Simulation summary

Task: estimate the RPBE//rev-vdW-DF2 result for adsorbed BH3 on Ru(0001) (remark: the same calculation in rev-vdW-DF2 missed its lab check).
Answer: chemisorption or physisorption energy (negative if bound) -2.37 eV